Simulation summary

Calculations on Co1 Nb5 [Cmmm] with r²SCAN yield a DOS at E_F of 0.89 per eV per atom.